Calculated properties

MnMoGe2 [P21] by revPBE => density of states within about 0.2 eV of the Fermi level 0.563 states/eV per atom, spin polarisation near the Fermi level 1.01 %, largest spin moment on one atom 2.655 μB
GeSSe, isolated sheet, constrained to the SnSSe lattice by PBE+SOC => electron affinity 5.89 eV
MnBiSbS4, sheet by GGA-PBEsol => electron affinity 4.88 eV
SnCuNi2 [R3m, #160], -1% equibiaxial strain in (0001) by SevenNet-0 (machine-learned potential) => energy relative to the unstrained cell 1.355 meV/atom, mean in-plane stress, positive in tension -1.659 GPa
MnFe2Pd3Ni6 [Pmm2], +1.6% biaxial strain in the (001) plane by GGA-PBEsol => longest distance from Mn to its first shell of neighbours 2.603 Å, strain normal to the (001) plane -1.824 %
Ni2Zr4P5 [P-3m1, #164] by GGA-PBE => volume 16.7 Å³/atom
AlSb2PTe5 [P-3m1, #164], P-3m1-ordered, unlike-pair fraction 0% by r2SCAN+rVV10 => density of states within about 0.4 eV of the Fermi level 0.447 states/eV per atom
Zr2Hf3B4N [R3m, #160], constrained to the Hf3Zr2C4N lattice by GGA-PBE => density of states within about 0.2 eV of the Fermi level 0.347 states/eV per atom
ScVZn2 [P4/mmm], on the lattice of ScVCu2 by LDA => computed band gap 0.00 eV
Ni3PdGe4 [Pm, #6] by GGA-PBEsol => lattice constant a 5.459 Å, lattice constant b 3.446 Å, lattice constant c 5.867 Å, density 8.622 g/cm³, mean distance to the nearest neighbour 2.363 Å, β of the conventional cell 90.25 °
SnCuAgSe3 [Cm, #8] by GGA-PBEsol (remark: doubtful) => density of states within about 0.2 eV of the Fermi level 0.092 states/eV per atom
DyTaO4 [P2/c] by CHGNet 0.3.0 (machine-learned potential) (remark: without LO-TO splitting) => highest zone-center phonon frequency 777 cm-1
Ga2In2SSe3 [R3m, #160] by PET-OMAD-S+D3(BJ) (machine-learned potential) => lowest optical phonon at the zone centre (negative if imaginary) 16.72 cm⁻¹
Pt6GeSi2 [P-62m], -2% biaxial strain in the (0001) plane by PW91 => density of states within about 0.2 eV of the Fermi level 0.238 states/eV per atom
PdCo [P-6m2, #187], under uniaxial strain of -0.75% in the [0001] direction by GGA-PBEsol => lattice constant a 2.658 Å, lattice constant c 4.155 Å, density 10.80 g/cm³, mean distance to the nearest neighbour 2.583 Å, shortest distance from Pd to its first shell of neighbours 2.583 Å, longest distance from Pd to its first shell of neighbours 2.658 Å
MgLiRbF4 [P4/mmm, #123], pressurized to 4 GPa by WC (remark: doubtful) => hole mass (harmonic mean over directions) 3.327 m_e
Zn3Cd2S3Se2 [R3m, #160], -0.8% equibiaxial strain in (0001) by LDA => mean electron effective mass 0.11 m_e
RhLi4H4 [I4/m, #87] by GGA-PBEsol => density of states within about 0.2 eV of the Fermi level 0.137 states/eV per atom
MoS2, sheet, +3% uniaxial strain along a shortest lattice vector by r²SCAN => lowest optical phonon at the zone centre (negative if imaginary) 277.0 cm⁻¹
ordered TaGe0.5Sn0.5 [P3m1, #156] by revTPSS => density of states within about 0.2 eV of the Fermi level 1.317 states/eV per atom, mean Fermi velocity 3.193 10⁵ m/s
Cd4P6ICl [C2] by r²SCAN => volume 23.5 Å³/atom
hafnium monosilicide (HfSi) [Cmmm, #65], input structure: Amm2 (No. 38) by LDA (remark: doubtful: it includes the strain energy of another functional's geometry) => energy relative to the Cmmm structure 0.18 meV/atom
Al2DyLaO6 [R32, #155] by GGA-PBEsol => lattice constant a 5.311 Å, lattice constant c 12.86 Å, density 7.157 g/cm³, mean distance to the nearest neighbour 1.985 Å
β-lithium phosphate, under uniaxial strain of +2.4% in the [001] direction by GGA-PBE => hole mass (harmonic mean over directions) 3.494 m_e, energy relative to the unstrained cell 1.856 meV/atom, uniaxial stress, positive in tension 2.871 GPa